First-principles data

LuHI$_{2}$ (#194), -0.8% uniaxial deformation along [11$\bar{2}$0] by rev-vdW-DF2 -> strain energy 0.445 meV per atom, σ (uniaxial, tension positive) -0.673 GPa
Sb$_{4}$Te$_{3}$ (#166), -3% uniaxial deformation along [11$\bar{2}$0] by PBEsol (remark: doubtful: it relaxed to a cell whose proportions differ from the given one's by over 8%) -> strain energy 4.467 meV per atom, σ (uniaxial, tension positive) -1.450 GPa
Ti$_{4}$NiRh (#123), (001)-plane biaxial strain: -1% by r2SCAN -> strain energy 2.678 meV per atom, mean in-plane normal stress in the tension-positive convention -2.489 GPa
RbCdInI$_{4}$Br$_{2}$ (#5), (001)-plane biaxial strain: +0.75% by vdW-DF2 (remark: doubtful: it relaxed to a cell whose proportions differ from the given one's by over 8%) -> strain energy 0.356 meV per atom, mean in-plane normal stress in the tension-positive convention 0.189 GPa
Ga$_{3}$Al$_{4}$P$_{6}$As (#160), (0001)-plane biaxial strain: +1.2% by MACE-MPA-0 (machine-learned potential) -> strain energy 3.459 meV per atom, mean in-plane normal stress in the tension-positive convention 2.154 GPa
Li$_{6}$UO$_{6}$ (#166), +2% uniaxial deformation along [1$\bar{1}$00] by BEEF-vdW -> strain energy 1.846 meV per atom, σ (uniaxial, tension positive) 2.147 GPa
Co2Pt5Ni3 (C2/m), +1.6% biaxial strain in the (001) plane by PET-OMat-S (machine-learned potential) -> strain energy 6.435 meV per atom, mean in-plane normal stress in the tension-positive convention 4.744 GPa
InAl$_{11}$O$_{17}$ (#194), (10$\bar{1}$0)-plane biaxial strain: +2% by r2SCAN+rVV10 -> strain energy 8.603 meV per atom, mean in-plane normal stress in the tension-positive convention 6.296 GPa
SrHfO$_{3}$ (#63), -2% uniaxial deformation along [100] by PET-OMAD-S (machine-learned potential) -> strain energy 2.042 meV per atom, σ (uniaxial, tension positive) -1.611 GPa
Hf$_{2}$ZrO (#9), (001)-plane biaxial strain: +1% by MACE-MPA-0 (machine-learned potential) -> strain energy 2.951 meV per atom, mean in-plane normal stress in the tension-positive convention 2.675 GPa
Ta5Nb (P-3m1), +1.5% uniaxial strain along [0001] by SevenNet-l3i5 (machine-learned potential) -> strain energy 0.509 meV per atom, σ (uniaxial, tension positive) 0.632 GPa
CrWN$_{2}$ (#25), (001)-plane biaxial strain: +0.8% by MACE-MPA-0 (machine-learned potential) -> strain energy 2.527 meV per atom, mean in-plane normal stress in the tension-positive convention 5.489 GPa
tetragonal Cu$_{2}$CdGeSe$_{4}$, (001)-plane biaxial strain: +1% by r2SCAN -> strain energy 0.927 meV per atom, mean in-plane normal stress in the tension-positive convention 0.681 GPa
BaTi$_{2}$O$_{5}$ (#62), (100)-plane biaxial strain: +0.75% by MACE-MPA-0 (machine-learned potential) -> strain energy 0.738 meV per atom, mean in-plane normal stress in the tension-positive convention 1.098 GPa
quartz (SiO$_{2}$) (#154), shear strain of +3% between the [0001] and [11$\bar{2}$0] directions by r2SCAN -> strain energy 2.160 meV per atom, τ 1.765 GPa
TiTaFeCo (#216), (001)-plane biaxial strain: -2% by EAM (force field) -> strain energy 1.769 meV per atom, mean in-plane normal stress in the tension-positive convention -0.848 GPa
HgGeSe (#31), (001)-plane biaxial strain: +3.6% by r2SCAN (remark: doubtful: it relaxed to a cell whose proportions differ from the given one's by over 8%) -> strain energy 7.039 meV per atom, mean in-plane normal stress in the tension-positive convention 1.163 GPa
Si$_{3}$C$_{4}$ (#12), shear strain of +4.5% between the [100] and [010] directions by Tersoff (force field) -> strain energy 26.61 meV per atom, τ 19.59 GPa
ordered In$_{0.5}$Ga$_{0.5}$P$_{0.75}$As$_{0.25}$ (#6), (001) biaxial strain, ε$_{∥}$ = +1.5%, ε$_{⊥}$ = 0 by PBEsol -> strain energy 4.973 meV per atom, mean in-plane normal stress in the tension-positive convention 2.296 GPa
Ce$_{2}$PdIn$_{8}$ (#123), +1.5% uniaxial deformation along [100] by PET-OMat-S (machine-learned potential) -> strain energy 1.481 meV per atom, σ (uniaxial, tension positive) 1.228 GPa
ordered PbS$_{0.25}$Te$_{0.75}$ (#123), -1% uniaxial deformation along [001] by PET-OMat-S (machine-learned potential) -> strain energy 1.012 meV per atom, σ (uniaxial, tension positive) -0.990 GPa
purple plague (AuAl2) (Fm-3m), +2% uniaxial strain along [110], other dimensions held by MACE-MPA-0 (machine-learned potential) -> strain energy 3.965 meV per atom, σ (uniaxial, tension positive) 3.358 GPa
In5P2As3 (I-4m2), +1.6% biaxial strain in the (110) plane, other dimensions held by PET-OMat-S (machine-learned potential) -> strain energy 5.005 meV per atom, mean in-plane normal stress in the tension-positive convention 1.704 GPa
ZrSPo (#62), +1% uniaxial deformation along [100] by r2SCAN+D3(BJ) -> strain energy 0.734 meV per atom, σ (uniaxial, tension positive) 0.805 GPa
Ta$_{2}$Co$_{2}$Al (#127), (001) biaxial strain, ε$_{∥}$ = +3%, ε$_{⊥}$ = 0 by PET-OMat-S (machine-learned potential) -> strain energy 31.68 meV per atom, mean in-plane normal stress in the tension-positive convention 11.05 GPa
ScICl (#1), (001)-plane biaxial strain: +1.5% by rev-vdW-DF2 -> strain energy 2.234 meV per atom, mean in-plane normal stress in the tension-positive convention 0.851 GPa
CO$_{2}$-III (#64), (010) biaxial strain, ε$_{∥}$ = +2.25%, ε$_{⊥}$ = 0 by r2SCAN+D3(BJ) -> strain energy 0.907 meV per atom, mean in-plane normal stress in the tension-positive convention 0.429 GPa
PdSn$_{4}$ (#68), +3% uniaxial deformation along [100] by PBEsol (remark: doubtful) -> strain energy 5.830 meV per atom
CdInGaGeN$_{4}$ (#82), -2% uniaxial deformation along [100] by MACE-MPA-0 (machine-learned potential) -> strain energy 1.767 meV per atom, σ (uniaxial, tension positive) -2.006 GPa
MgTa$_{2}$O$_{6}$ (#136), +3% [110] uniaxial strain, lateral dimensions fixed by PET-OMat-S (machine-learned potential) -> strain energy 11.40 meV per atom, σ (uniaxial, tension positive) 9.965 GPa
CsPbI$_{3}$ (#63), (001)-plane biaxial strain: +0.8% by WC -> strain energy 0.118 meV per atom, mean in-plane normal stress in the tension-positive convention 0.174 GPa
NiAgGa$_{4}$ (#123), -2% uniaxial deformation along [001] by BEEF-vdW (remark: doubtful) -> strain energy 1.157 meV per atom